Relaxed structures from a DFT study of the reaction O-TaCl2(OH)2* + H2O → O-TaCl(OH)3* + HCl (co-reactant's ligand exchange; following O-H* + TaCl5 → O-TaCl4* + HCl and then O-TaCl4* + H2O → O-TaCl3(OH)* + HCl and then O-TaCl3(OH)* + H2O → O-TaCl2(OH)2* + HCl; the grafted Ta is bonded to one O and one OH of the surface) on α-cristobalite SiO2(101) with 4.9 single silanols per nm²

They can include metastable forms, forms that only their symmetry keeps from distorting, and reference structures, such as a clean host or a free molecule. Many lattices were held, and may come from another functional. Learned potentials proposed many of the starting structures, and made any amorphous part.

A slab (2 Cl, 19 H, 67 O, 32 Si and 1 Ta atoms), relaxed in r2SCAN+rVV10 with the first 40 atoms held:
121
Lattice="12.8567 0 0 -2.0524 12.6918 0 0 0 25" pbc="T T F"
H 7.08 2.814 6
H 3.353 5.987 6
H -0.375 9.16 6
H 8.755 12.333 6
H 1.73 0.184 6.474
H 10.859 3.357 6.474
H 7.132 6.53 6.474
H 3.405 9.703 6.474
O 5.86 1.102 7.332
O 2.133 4.275 7.332
O 11.262 7.448 7.332
O 7.535 10.621 7.332
Si 6.589 2.542 7.355
Si 2.862 5.715 7.355
Si -0.866 8.888 7.355
Si 8.264 12.061 7.355
Si 2.254 0.295 7.843
O 9.267 0.518 7.774
Si 11.383 3.467 7.843
O 5.539 3.691 7.774
Si 7.656 6.64 7.843
O 1.812 6.864 7.774
Si 3.929 9.813 7.843
O 10.941 10.037 7.774
O 0 2.816 7.898
O 9.129 5.989 7.898
O 5.402 9.162 7.898
O 1.675 12.335 7.898
Si 5.232 0.017 8.345
O 2.383 1.84 8.29
Si 1.505 3.19 8.345
O 11.512 5.013 8.29
Si 10.634 6.363 8.345
O 7.785 8.186 8.29
Si 6.907 9.536 8.345
O 4.058 11.358 8.29
O 7.806 2.577 8.414
O 4.078 5.75 8.414
O 0.351 8.923 8.414
O 9.481 12.096 8.414
Si 9.109 1.721 8.847
Si 10.774 11.236 8.848
O 10.41 2.677 8.865
Si 5.381 4.894 8.854
O 6.682 5.85 8.865
Si 1.649 8.064 8.852
O 2.953 9.02 8.868
O -0.774 12.188 8.869
O 5.253 0.624 9.842
O 1.538 3.811 9.836
O 10.681 7.026 9.812
O 6.907 10.175 9.829
O 8.934 1.148 10.344
O 1.451 7.468 10.341
O 10.511 10.642 10.324
O 5.21 4.335 10.362
O 9.254 5.322 11.185
Si 10.01 6.753 11.246
Si 4.619 0.41 11.309
O 0.146 2.144 11.315
Si 0.91 3.569 11.299
O 5.485 8.532 11.294
Si 6.283 9.945 11.297
O 1.747 11.707 11.338
O 3.622 1.645 11.622
O -0.118 4.768 11.636
O 8.961 7.926 11.591
O 5.285 11.154 11.676
Si 11.056 10.793 11.839
Si 9.457 1.367 11.861
Si 5.725 4.546 11.886
Si 1.941 7.681 11.87
O -0.329 10.14 11.928
O 10.914 0.708 12.079
O 7.199 3.934 12.109
O 3.411 7.053 12.094
O 9.601 2.933 12.231
O 2.07 9.249 12.23
O -1.642 12.35 12.243
Si 8.75 4.3 12.343
O 5.817 6.111 12.281
Si 1.164 10.582 12.347
O 5.792 0.438 12.421
Si 12.464 1.051 12.381
O 2.083 3.607 12.418
O 11.167 6.769 12.376
Si 4.94 7.462 12.382
O 7.468 9.946 12.392
O 8.392 0.643 12.826
Si 3.425 2.772 12.768
Si -0.371 5.915 12.754
O 0.901 6.908 12.841
Si 8.757 9.04 12.755
O 10.056 10.001 12.829
Si 5.091 12.309 12.794
O 4.699 3.753 12.853
O 8.974 5.004 13.797
O -0.098 1.699 13.851
O 5.037 8.119 13.881
O 1.205 11.146 13.859
H 9.878 4.97 14.143
O 3.246 2.061 14.233
O -0.744 5.224 14.182
H 5.925 8.305 14.22
O 8.395 8.31 14.16
O 4.937 11.601 14.242
H 8.691 7.399 14.278
H 2.326 1.84 14.433
H -0.268 4.423 14.427
H 12.638 1.066 14.585
H 3.767 9.086 14.708
H 4.585 12.167 14.942
H 4.327 0.71 15.053
O 2.976 9.437 15.172
Ta 1.954 10.902 15.618
O 2.639 12.661 15.58
H -1.249 11.285 15.812
Cl 10.4 11.899 15.769
O 0.089 10.554 16.138
H -0.01 10.313 17.068
Cl 2.435 10.727 17.93

A slab (2 Cl, 19 H, 67 O, 32 Si and 1 Ta atoms), relaxed in r2SCAN+rVV10 with the first 40 atoms held:
121
Lattice="12.8567 0 0 -2.0524 12.6918 0 0 0 25" pbc="T T F"
H 7.08 2.814 6
H 3.353 5.987 6
H -0.375 9.16 6
H 8.755 12.333 6
H 1.73 0.184 6.474
H 10.859 3.357 6.474
H 7.132 6.53 6.474
H 3.405 9.703 6.474
O 5.86 1.102 7.332
O 2.133 4.275 7.332
O 11.262 7.448 7.332
O 7.535 10.621 7.332
Si 6.589 2.542 7.355
Si 2.862 5.715 7.355
Si -0.866 8.888 7.355
Si 8.264 12.061 7.355
Si 2.254 0.295 7.843
O 9.267 0.518 7.774
Si 11.383 3.467 7.843
O 5.539 3.691 7.774
Si 7.656 6.64 7.843
O 1.812 6.864 7.774
Si 3.929 9.813 7.843
O 10.941 10.037 7.774
O 0 2.816 7.898
O 9.129 5.989 7.898
O 5.402 9.162 7.898
O 1.675 12.335 7.898
Si 5.232 0.017 8.345
O 2.383 1.84 8.29
Si 1.505 3.19 8.345
O 11.512 5.013 8.29
Si 10.634 6.363 8.345
O 7.785 8.186 8.29
Si 6.907 9.536 8.345
O 4.058 11.358 8.29
O 7.806 2.577 8.414
O 4.078 5.75 8.414
O 0.351 8.923 8.414
O 9.481 12.096 8.414
Si 1.646 8.064 8.848
Si 9.107 1.72 8.857
O 10.408 2.676 8.865
Si 5.378 4.891 8.854
O 6.679 5.851 8.865
O 2.956 9.014 8.869
Si 10.785 11.239 8.851
O -0.773 12.197 8.865
O 5.24 0.679 9.815
O 1.534 3.848 9.813
O 10.646 7.015 9.822
O 6.92 10.141 9.843
O 5.195 4.304 10.348
O 1.397 7.477 10.329
O 10.62 10.659 10.35
O 8.935 1.153 10.365
O 0.079 2.18 11.218
O 9.199 5.347 11.23
O 1.787 11.686 11.233
Si 4.579 0.437 11.264
Si 0.864 3.598 11.253
Si 9.992 6.76 11.27
Si 6.287 9.939 11.309
O 5.486 8.536 11.38
O 3.554 1.625 11.625
O -0.165 4.8 11.58
O 8.976 7.964 11.641
O 5.285 11.165 11.625
Si 1.918 7.664 11.849
Si 9.425 1.372 11.899
Si 5.667 4.51 11.885
Si -1.734 10.892 11.875
O 3.383 7.002 11.989
O 7.146 3.91 12.131
O -0.268 10.271 12.135
O 10.895 0.764 12.156
O 2.086 9.228 12.219
O -1.626 12.459 12.233
O 9.53 2.938 12.276
O 5.785 6.079 12.255
O 5.773 0.472 12.358
Si 12.45 1.143 12.373
O 2.021 3.628 12.376
Si 8.685 4.311 12.375
O 11.153 6.778 12.393
Si 4.889 7.412 12.384
O 7.469 9.974 12.417
Si 1.29 10.627 12.36
Si -0.387 5.905 12.745
Si 5.028 12.316 12.733
Si 3.327 2.755 12.779
O 4.623 3.729 12.837
O 0.886 6.901 12.834
Si 8.806 9.122 12.758
O 10.066 10.122 12.826
O 8.372 0.586 12.856
O -0.15 1.825 13.829
O 8.901 5.019 13.83
O 1.633 11.295 13.795
O 4.865 7.94 13.919
H 0.763 1.779 14.16
O 2.948 2.098 14.199
H 9.804 4.979 14.178
O -0.743 5.171 14.153
O 8.561 8.47 14.237
O 4.668 11.59 14.169
H -0.353 4.304 14.319
H 8.682 7.517 14.329
H 5.575 8.467 14.345
H 3.603 1.503 14.647
H 5.367 11.006 14.552
H 3.688 8.803 14.709
O 3.133 9.468 15.177
H 7.24 9.485 15.243
O 4.745 0.508 15.345
O 6.304 9.748 15.294
Ta 2.64 11.235 15.43
H 5.404 0.99 15.855
H 6.056 9.878 16.221
Cl 0.854 10.961 16.818
Cl 4.28 11.455 17.192

A slab (2 Cl, 19 H, 67 O, 32 Si and 1 Ta atoms), relaxed in r2SCAN+rVV10 with the first 40 atoms held:
121
Lattice="12.8567 0 0 -2.0524 12.6918 0 0 0 25" pbc="T T F"
H 7.08 2.814 6
H 3.353 5.987 6
H -0.375 9.16 6
H 8.755 12.333 6
H 1.73 0.184 6.474
H 10.859 3.357 6.474
H 7.132 6.53 6.474
H 3.405 9.703 6.474
O 5.86 1.102 7.332
O 2.133 4.275 7.332
O 11.262 7.448 7.332
O 7.535 10.621 7.332
Si 6.589 2.542 7.355
Si 2.862 5.715 7.355
Si -0.866 8.888 7.355
Si 8.264 12.061 7.355
Si 2.254 0.295 7.843
O 9.267 0.518 7.774
Si 11.383 3.467 7.843
O 5.539 3.691 7.774
Si 7.656 6.64 7.843
O 1.812 6.864 7.774
Si 3.929 9.813 7.843
O 10.941 10.037 7.774
O 0 2.816 7.898
O 9.129 5.989 7.898
O 5.402 9.162 7.898
O 1.675 12.335 7.898
Si 5.232 0.017 8.345
O 2.383 1.84 8.29
Si 1.505 3.19 8.345
O 11.512 5.013 8.29
Si 10.634 6.363 8.345
O 7.785 8.186 8.29
Si 6.907 9.536 8.345
O 4.058 11.358 8.29
O 7.806 2.577 8.414
O 4.078 5.75 8.414
O 0.351 8.923 8.414
O 9.481 12.096 8.414
Si 9.105 1.72 8.849
Si 1.646 8.063 8.848
Si 10.77 11.237 8.842
O 10.411 2.673 8.864
Si 5.382 4.895 8.855
O 6.683 5.852 8.864
O 2.954 9.015 8.87
O -0.772 12.181 8.872
O 5.272 0.647 9.834
O 1.563 3.791 9.845
O 10.701 7.018 9.815
O 6.938 10.145 9.843
O 8.904 1.15 10.343
O 1.412 7.466 10.33
O 10.469 10.65 10.317
O 5.216 4.352 10.367
O 9.322 5.269 11.182
O 1.853 11.616 11.226
Si 4.666 0.357 11.301
O 0.174 2.075 11.264
Si 0.954 3.493 11.309
Si 10.069 6.701 11.258
Si 6.365 9.899 11.33
O 5.578 8.482 11.351
O 9.021 7.867 11.635
O 3.626 1.528 11.692
O -0.081 4.68 11.67
O 5.367 11.098 11.719
Si 1.952 7.625 11.845
O -0.292 10.114 11.772
Si 11.093 10.779 11.795
Si 9.462 1.327 11.853
Si 5.737 4.526 11.894
O 10.925 0.657 11.984
O 3.433 7.002 11.965
O 7.225 3.93 12.079
Si 1.197 10.539 12.231
Si 12.458 1.013 12.346
O 9.613 2.886 12.261
Si 8.777 4.264 12.339
O 2.077 9.185 12.258
O -1.62 12.316 12.268
O 5.835 0.363 12.414
O 2.114 3.497 12.439
O 5.811 6.077 12.36
O 11.239 6.716 12.374
Si 4.926 7.428 12.393
O 7.573 9.896 12.411
O 8.434 0.585 12.842
Si 3.469 2.687 12.821
O 4.728 3.691 12.832
Si -0.32 5.838 12.773
O 0.958 6.829 12.842
Si 8.86 8.992 12.787
Si 5.13 12.252 12.833
O 10.176 9.952 12.854
O 1.121 11.185 13.702
O -0.222 1.694 13.811
O 8.984 4.996 13.785
O 4.827 8.098 13.884
H 9.878 4.94 14.156
O -0.697 5.174 14.211
O 8.63 8.294 14.232
O 3.408 2.065 14.32
H 8.684 7.329 14.257
H 5.634 8.451 14.278
O 4.964 11.566 14.28
H -0.289 4.326 14.425
H 0.112 1.121 14.519
H 2.623 1.562 14.6
H -0.928 9.782 14.657
H 3.386 9.241 14.779
H 4.305 11.94 14.889
O -0.239 9.568 15.306
O 2.767 9.746 15.335
H 4.473 0.714 15.376
Ta 1.478 11.046 15.571
O 2.666 12.512 15.684
Cl -0.435 12.66 15.807
H -0.681 9.365 16.142
Cl 1.074 10.447 17.807

A slab (2 Cl, 19 H, 67 O, 32 Si and 1 Ta atoms), relaxed in r2SCAN+rVV10 with the first 40 atoms held:
121
Lattice="12.8567 0 0 -2.0524 12.6918 0 0 0 25" pbc="T T F"
H 7.08 2.814 6
H 3.353 5.987 6
H -0.375 9.16 6
H 8.755 12.333 6
H 1.73 0.184 6.474
H 10.859 3.357 6.474
H 7.132 6.53 6.474
H 3.405 9.703 6.474
O 5.86 1.102 7.332
O 2.133 4.275 7.332
O 11.262 7.448 7.332
O 7.535 10.621 7.332
Si 6.589 2.542 7.355
Si 2.862 5.715 7.355
Si -0.866 8.888 7.355
Si 8.264 12.061 7.355
Si 2.254 0.295 7.843
O 9.267 0.518 7.774
Si 11.383 3.467 7.843
O 5.539 3.691 7.774
Si 7.656 6.64 7.843
O 1.812 6.864 7.774
Si 3.929 9.813 7.843
O 10.941 10.037 7.774
O 0 2.816 7.898
O 9.129 5.989 7.898
O 5.402 9.162 7.898
O 1.675 12.335 7.898
Si 5.232 0.017 8.345
O 2.383 1.84 8.29
Si 1.505 3.19 8.345
O 11.512 5.013 8.29
Si 10.634 6.363 8.345
O 7.785 8.186 8.29
Si 6.907 9.536 8.345
O 4.058 11.358 8.29
O 7.806 2.577 8.414
O 4.078 5.75 8.414
O 0.351 8.923 8.414
O 9.481 12.096 8.414
Si 9.106 1.721 8.847
Si 1.647 8.063 8.846
Si 10.772 11.237 8.846
O 10.41 2.675 8.863
Si 5.381 4.894 8.854
O 6.682 5.85 8.865
O 2.953 9.016 8.871
O -0.774 12.185 8.869
O 5.274 0.661 9.828
O 1.552 3.786 9.849
O 10.696 7.017 9.816
O 6.921 10.148 9.839
O 8.911 1.151 10.34
O 1.427 7.457 10.332
O 10.5 10.646 10.321
O 5.201 4.345 10.363
O 9.287 5.286 11.177
Si 10.03 6.721 11.248
O 1.784 11.673 11.185
Si 4.639 0.39 11.286
O 0.124 2.138 11.319
Si 0.946 3.531 11.322
O 5.494 8.507 11.315
Si 6.306 9.914 11.311
O 8.982 7.888 11.603
O 3.615 1.58 11.665
O -0.039 4.771 11.666
O 5.323 11.131 11.681
Si 1.944 7.677 11.844
Si 11.068 10.787 11.826
Si 9.446 1.342 11.856
Si 5.718 4.536 11.889
O -0.31 10.131 11.862
O 10.905 0.674 12.022
O 7.202 3.932 12.08
O 3.397 7.017 12.053
O 2.091 9.243 12.2
Si 1.194 10.591 12.224
O 9.598 2.905 12.253
Si 8.752 4.276 12.334
O 5.8 6.096 12.318
O -1.637 12.339 12.252
O 5.791 0.371 12.416
Si 12.44 1.03 12.375
O 11.186 6.733 12.383
Si 4.917 7.444 12.393
O 7.493 9.893 12.409
O 2.103 3.53 12.453
O 8.393 0.615 12.827
Si 3.455 2.708 12.823
O 4.708 3.724 12.846
Si -0.339 5.906 12.77
Si 8.795 9.005 12.767
O 10.088 9.98 12.826
Si 5.099 12.269 12.815
O 0.884 6.981 12.87
O 1.257 11.216 13.701
O 8.955 5.006 13.782
O -0.21 1.671 13.855
O 4.917 8.111 13.888
H 9.838 4.931 14.17
O -0.669 5.248 14.222
H 8.677 7.325 14.233
O 8.511 8.276 14.188
O 3.391 2.056 14.308
H 5.772 8.375 14.255
O 4.966 11.569 14.256
H -0.22 4.427 14.456
H 0.313 8.629 14.463
H 0.079 1.064 14.552
H 2.635 1.495 14.551
H 3.603 9.296 14.781
H 4.338 11.943 14.897
O 0.094 9.271 15.158
O 2.931 9.756 15.316
H 4.527 0.683 15.503
Ta 1.58 10.994 15.566
Cl -0.389 12.484 15.795
O 2.74 12.478 15.772
H -0.09 8.77 15.965
Cl 1.126 10.281 17.759

A slab (2 Cl, 19 H, 67 O, 32 Si and 1 Ta atoms), relaxed in r2SCAN+rVV10 with the first 40 atoms held:
121
Lattice="12.8567 0 0 -2.0524 12.6918 0 0 0 25" pbc="T T F"
H 7.08 2.814 6
H 3.353 5.987 6
H -0.375 9.16 6
H 8.755 12.333 6
H 1.73 0.184 6.474
H 10.859 3.357 6.474
H 7.132 6.53 6.474
H 3.405 9.703 6.474
O 5.86 1.102 7.332
O 2.133 4.275 7.332
O 11.262 7.448 7.332
O 7.535 10.621 7.332
Si 6.589 2.542 7.355
Si 2.862 5.715 7.355
Si -0.866 8.888 7.355
Si 8.264 12.061 7.355
Si 2.254 0.294 7.843
O 9.266 0.518 7.774
Si 11.383 3.467 7.843
O 5.539 3.691 7.774
Si 7.656 6.64 7.843
O 1.812 6.864 7.774
Si 3.929 9.813 7.843
O 10.942 10.037 7.774
O 0 2.816 7.898
O 9.129 5.989 7.898
O 5.402 9.162 7.898
O 1.675 12.335 7.898
Si 5.232 0.017 8.345
O 2.383 1.84 8.29
Si 1.505 3.19 8.345
O 11.512 5.013 8.29
Si 10.634 6.363 8.345
O 7.785 8.186 8.29
Si 6.907 9.536 8.345
O 4.058 11.358 8.29
O 7.806 2.577 8.414
O 4.078 5.75 8.414
O 0.351 8.923 8.414
O 9.48 12.096 8.414
Si 1.647 8.064 8.847
Si 10.785 11.239 8.849
Si 9.107 1.719 8.857
O 10.407 2.676 8.866
Si 5.378 4.89 8.854
O 6.678 5.852 8.866
O 2.956 9.015 8.869
O -0.774 12.198 8.866
O 5.246 0.687 9.812
O 1.527 3.845 9.816
O 10.642 7.014 9.825
O 6.92 10.147 9.841
O 5.198 4.304 10.349
O 1.406 7.478 10.329
O 10.622 10.644 10.342
O 8.938 1.14 10.361
O 0.063 2.205 11.243
O 1.781 11.704 11.223
Si 4.581 0.45 11.26
Si 0.863 3.614 11.263
O 9.199 5.36 11.253
Si 9.992 6.771 11.277
Si 6.29 9.949 11.309
O 5.503 8.54 11.387
O 3.558 1.641 11.618
O -0.149 4.83 11.592
O 5.279 11.168 11.624
O 8.983 7.981 11.65
Si 1.935 7.681 11.843
Si 9.431 1.363 11.893
Si 5.676 4.51 11.884
Si -1.723 10.892 11.86
O 3.396 7.013 11.991
O 7.152 3.905 12.128
O -0.259 10.268 12.124
O 10.898 0.748 12.156
O 2.108 9.248 12.198
O -1.61 12.464 12.189
O 9.54 2.932 12.253
O 5.796 6.08 12.252
Si 1.297 10.638 12.347
O 5.771 0.48 12.357
Si 12.452 1.135 12.375
O 2.025 3.638 12.383
Si 8.693 4.301 12.38
O 11.157 6.798 12.399
Si 4.904 7.414 12.387
O 7.476 10.002 12.413
Si 5.025 12.321 12.732
Si 3.332 2.765 12.779
O 4.629 3.737 12.839
Si -0.374 5.94 12.751
O 0.898 6.937 12.837
Si 8.808 9.147 12.758
O 10.079 10.135 12.824
O 8.372 0.587 12.853
O 1.634 11.304 13.783
O -0.147 1.764 13.85
O 8.911 4.969 13.85
O 4.879 7.937 13.925
H 0.77 1.733 14.17
O 2.958 2.101 14.198
H 9.812 4.911 14.201
O -0.731 5.233 14.172
O 8.529 8.52 14.241
O 4.664 11.597 14.169
H 5.597 8.451 14.349
H -0.22 4.462 14.442
H 8.84 7.627 14.426
H 3.615 1.509 14.646
H 5.364 11.009 14.552
H 3.702 8.81 14.712
O 3.132 9.468 15.169
H 7.23 9.547 15.262
O 6.288 9.787 15.305
O 4.747 0.507 15.354
Ta 2.636 11.234 15.42
H 5.416 0.987 15.852
H 6.032 9.936 16.229
Cl 0.841 10.957 16.799
Cl 4.266 11.437 17.2

A slab (1 Cl, 18 H, 67 O, 32 Si and 1 Ta atoms), relaxed in r2SCAN+rVV10 with the first 40 atoms held:
119
Lattice="12.8567 0 0 -2.0524 12.6918 0 0 0 25" pbc="T T F"
H 7.08 2.814 6
H 3.353 5.987 6
H -0.375 9.16 6
H 8.755 12.333 6
H 1.73 0.184 6.474
H 10.859 3.357 6.474
H 7.132 6.53 6.474
H 3.405 9.703 6.474
O 5.86 1.102 7.332
O 2.133 4.275 7.332
O 11.262 7.448 7.332
O 7.535 10.621 7.332
Si 6.589 2.542 7.355
Si 2.862 5.715 7.355
Si -0.866 8.888 7.355
Si 8.264 12.061 7.355
Si 2.254 0.295 7.843
O 9.267 0.518 7.774
Si 11.383 3.467 7.843
O 5.539 3.691 7.774
Si 7.656 6.64 7.843
O 1.812 6.864 7.774
Si 3.929 9.813 7.843
O 10.941 10.037 7.774
O 0 2.816 7.898
O 9.129 5.989 7.898
O 5.402 9.162 7.898
O 1.675 12.335 7.898
Si 5.232 0.017 8.345
O 2.383 1.84 8.29
Si 1.505 3.19 8.345
O 11.512 5.013 8.29
Si 10.634 6.363 8.345
O 7.785 8.186 8.29
Si 6.907 9.536 8.345
O 4.058 11.358 8.29
O 7.806 2.577 8.414
O 4.078 5.75 8.414
O 0.351 8.923 8.414
O 9.481 12.096 8.414
Si 9.108 1.721 8.853
O 10.408 2.678 8.865
Si 5.378 4.89 8.851
O 6.678 5.85 8.865
Si 1.652 8.062 8.852
O 2.953 9.022 8.866
Si 10.782 11.238 8.856
O -0.774 12.195 8.865
O 5.224 0.681 9.813
O 1.522 3.852 9.812
O 10.661 7.018 9.818
O 6.895 10.181 9.828
O 5.193 4.293 10.341
O 1.475 7.454 10.338
O 8.937 1.158 10.363
O 10.601 10.664 10.358
O 0.074 2.203 11.241
O 9.154 5.395 11.221
Si 4.542 0.482 11.258
Si 0.848 3.628 11.255
Si 9.966 6.798 11.25
O 5.426 8.584 11.31
Si 6.238 9.986 11.285
O 1.701 11.76 11.262
O 3.548 1.704 11.597
O -0.182 4.836 11.567
O 8.962 8.024 11.562
O 5.239 11.214 11.622
Si 9.419 1.414 11.892
Si 5.658 4.536 11.874
Si 1.921 7.709 11.876
Si 11.07 10.89 11.896
O 7.13 3.934 12.149
O 10.879 0.804 12.183
O 9.525 2.985 12.239
O 5.787 6.119 12.179
O 3.387 7.101 12.184
O 2.049 9.288 12.164
O -0.318 10.282 12.168
O -1.674 12.46 12.249
O 5.737 0.512 12.349
Si 12.439 1.164 12.393
O 2.004 3.685 12.38
Si 8.67 4.349 12.367
O 11.112 6.804 12.393
Si 4.939 7.47 12.383
O 7.417 10.009 12.391
Si 1.238 10.667 12.371
Si -0.414 5.944 12.73
Si 8.73 9.125 12.731
Si 5.01 12.38 12.719
O 8.35 0.65 12.85
Si 3.312 2.809 12.773
O 4.602 3.794 12.844
O 0.848 6.955 12.825
O 10.007 10.112 12.843
O -0.146 1.842 13.847
O 8.905 5.041 13.826
O 1.598 11.272 13.823
O 5.195 8.04 13.898
O -0.759 5.207 14.142
O 8.352 8.369 14.126
H 0.776 1.815 14.158
O 2.927 2.126 14.178
H 9.813 4.997 14.161
H 6.122 8.143 14.168
O 4.672 11.694 14.179
H -0.357 4.346 14.308
H 8.718 7.487 14.269
H 3.55 1.5 14.638
H 4.017 8.945 14.79
H 5.305 11.746 14.911
O 3.283 9.48 15.157
O 4.566 0.485 15.438
Ta 2.633 11.201 15.447
H 5.139 0.97 16.041
O 1.27 10.817 16.671
H 1.16 9.976 17.125
Cl 4.385 11.583 17.097

A slab (1 Cl, 18 H, 67 O, 32 Si and 1 Ta atoms), relaxed in r2SCAN+rVV10 with the first 40 atoms held:
119
Lattice="12.8567 0 0 -2.0524 12.6918 0 0 0 25" pbc="T T F"
H 7.08 2.814 6
H 3.353 5.987 6
H -0.375 9.16 6
H 8.755 12.333 6
H 1.73 0.184 6.474
H 10.859 3.357 6.474
H 7.132 6.53 6.474
H 3.405 9.703 6.474
O 5.86 1.102 7.332
O 2.133 4.275 7.332
O 11.262 7.448 7.332
O 7.535 10.621 7.332
Si 6.589 2.542 7.355
Si 2.862 5.715 7.355
Si -0.866 8.888 7.355
Si 8.264 12.061 7.355
Si 2.254 0.295 7.843
O 9.267 0.518 7.774
Si 11.383 3.467 7.843
O 5.539 3.691 7.774
Si 7.656 6.64 7.843
O 1.812 6.864 7.774
Si 3.929 9.813 7.843
O 10.941 10.037 7.774
O 0 2.816 7.898
O 9.129 5.989 7.898
O 5.402 9.162 7.898
O 1.675 12.335 7.898
Si 5.232 0.017 8.345
O 2.383 1.84 8.29
Si 1.505 3.19 8.345
O 11.512 5.013 8.29
Si 10.634 6.363 8.345
O 7.785 8.186 8.29
Si 6.907 9.536 8.345
O 4.058 11.358 8.29
O 7.806 2.577 8.414
O 4.078 5.75 8.414
O 0.351 8.923 8.414
O 9.481 12.096 8.414
Si 9.108 1.721 8.854
O 10.408 2.677 8.865
Si 5.378 4.89 8.851
O 6.678 5.851 8.865
Si 1.652 8.063 8.851
O 2.953 9.022 8.866
Si 10.782 11.237 8.855
O -0.774 12.195 8.865
O 5.225 0.682 9.812
O 1.52 3.851 9.814
O 10.656 7.018 9.818
O 6.896 10.184 9.826
O 5.194 4.293 10.341
O 1.476 7.454 10.337
O 8.94 1.151 10.361
O 10.601 10.658 10.354
O 0.067 2.209 11.247
O 9.154 5.398 11.229
Si 4.542 0.483 11.257
Si 0.845 3.633 11.257
Si 9.964 6.801 11.253
O 5.431 8.583 11.306
Si 6.238 9.988 11.283
O 1.7 11.761 11.259
O 3.548 1.705 11.595
O -0.179 4.844 11.571
O 8.961 8.028 11.568
O 5.235 11.212 11.62
Si 9.419 1.408 11.891
Si 5.66 4.536 11.873
Si 1.926 7.712 11.873
Si 11.074 10.889 11.89
O 10.879 0.798 12.188
O 9.526 2.98 12.232
O 7.131 3.932 12.151
O 5.79 6.118 12.179
O 3.391 7.101 12.177
O 2.057 9.292 12.157
O -0.316 10.279 12.163
O -1.668 12.461 12.233
O 5.735 0.513 12.351
Si 12.439 1.16 12.392
O 2.002 3.684 12.382
Si 8.672 4.343 12.37
O 11.113 6.812 12.392
Si 4.943 7.47 12.38
O 7.417 10.016 12.39
Si 1.24 10.666 12.367
Si -0.411 5.955 12.731
Si 8.731 9.134 12.732
Si 5.007 12.377 12.718
O 8.349 0.645 12.848
Si 3.312 2.81 12.771
O 4.602 3.795 12.842
O 0.853 6.961 12.824
O 10.01 10.118 12.842
O 8.91 5.021 13.833
O 1.599 11.272 13.819
O -0.138 1.82 13.853
O 5.195 8.043 13.894
H 0.791 1.815 14.141
O -0.765 5.227 14.145
O 8.35 8.392 14.133
O 2.929 2.124 14.176
H 9.82 4.979 14.165
H 6.121 8.14 14.171
O 4.662 11.695 14.179
H 8.751 7.532 14.31
H -0.315 4.4 14.353
H 3.552 1.496 14.632
H 4.003 8.936 14.786
H 5.31 11.715 14.899
O 3.265 9.461 15.157
O 4.542 0.467 15.456
Ta 2.618 11.178 15.452
H 5.149 0.948 16.027
O 1.249 10.75 16.653
H 0.695 11.371 17.135
Cl 4.361 11.583 17.102

A slab (1 Cl, 18 H, 67 O, 32 Si and 1 Ta atoms), relaxed in r2SCAN+rVV10 with the first 40 atoms held:
119
Lattice="12.8567 0 0 -2.0524 12.6918 0 0 0 25" pbc="T T F"
H 7.08 2.814 6
H 3.353 5.987 6
H -0.375 9.16 6
H 8.755 12.333 6
H 1.73 0.184 6.474
H 10.859 3.357 6.474
H 7.132 6.53 6.474
H 3.405 9.703 6.474
O 5.86 1.102 7.332
O 2.133 4.275 7.332
O 11.262 7.448 7.332
O 7.535 10.621 7.332
Si 6.589 2.542 7.355
Si 2.862 5.715 7.355
Si -0.866 8.888 7.355
Si 8.264 12.061 7.355
Si 2.254 0.295 7.843
O 9.267 0.518 7.774
Si 11.383 3.467 7.843
O 5.539 3.691 7.774
Si 7.656 6.64 7.843
O 1.812 6.864 7.774
Si 3.929 9.813 7.843
O 10.941 10.037 7.774
O 0 2.816 7.898
O 9.129 5.989 7.898
O 5.402 9.162 7.898
O 1.675 12.335 7.898
Si 5.232 0.017 8.345
O 2.383 1.84 8.29
Si 1.505 3.19 8.345
O 11.512 5.013 8.29
Si 10.634 6.363 8.345
O 7.785 8.186 8.29
Si 6.907 9.536 8.345
O 4.058 11.358 8.29
O 7.806 2.577 8.414
O 4.078 5.75 8.414
O 0.351 8.923 8.414
O 9.481 12.096 8.414
Si 9.108 1.721 8.853
O 10.408 2.677 8.865
Si 5.378 4.89 8.851
O 6.678 5.851 8.865
Si 1.652 8.062 8.851
O 2.953 9.022 8.866
Si 10.783 11.237 8.856
O -0.774 12.195 8.865
O 5.225 0.682 9.812
O 1.523 3.852 9.813
O 10.659 7.018 9.818
O 6.892 10.184 9.827
O 5.195 4.295 10.342
O 1.47 7.451 10.336
O 8.937 1.154 10.362
O 10.604 10.662 10.357
O 0.075 2.202 11.241
O 9.156 5.394 11.224
Si 4.549 0.481 11.261
Si 0.849 3.627 11.255
Si 9.967 6.797 11.252
O 5.43 8.579 11.305
Si 6.237 9.984 11.285
O 1.713 11.756 11.266
O 3.551 1.7 11.599
O -0.182 4.834 11.568
O 8.963 8.022 11.567
O 5.232 11.205 11.63
Si 9.421 1.41 11.889
Si 5.66 4.535 11.875
Si 1.921 7.704 11.872
Si 11.078 10.889 11.895
O 10.881 0.799 12.179
O 9.528 2.981 12.235
O 7.132 3.933 12.152
O 5.79 6.117 12.184
O 3.388 7.091 12.17
O 2.056 9.282 12.161
O -0.31 10.281 12.166
O -1.668 12.46 12.245
O 5.749 0.52 12.346
Si 12.44 1.16 12.391
O 2.004 3.681 12.38
Si 8.674 4.344 12.368
O 11.114 6.804 12.393
Si 4.936 7.467 12.377
O 7.419 10.009 12.388
Si 1.247 10.662 12.374
Si -0.413 5.942 12.731
Si 8.734 9.129 12.73
Si 5.014 12.376 12.722
Si 3.314 2.808 12.773
O 4.603 3.794 12.843
O 0.851 6.95 12.824
O 10.012 10.113 12.841
O 8.354 0.647 12.851
O -0.147 1.835 13.847
O 8.912 5.028 13.83
O 1.612 11.253 13.829
O 5.179 8.045 13.892
O -0.763 5.206 14.141
O 8.352 8.382 14.13
H 0.775 1.808 14.157
O 2.933 2.127 14.18
H 9.825 4.993 14.155
H 6.107 8.161 14.156
O 4.694 11.677 14.181
H -0.351 4.351 14.315
H 8.735 7.51 14.288
H 3.562 1.502 14.631
H 3.995 8.954 14.792
H 5.209 11.927 14.96
O 3.285 9.479 15.215
O 4.6 0.484 15.406
Ta 2.621 11.202 15.483
H 5.164 0.945 16.036
O 4.05 11.624 16.769
Cl 0.91 10.746 16.924
H 4.477 10.887 17.216
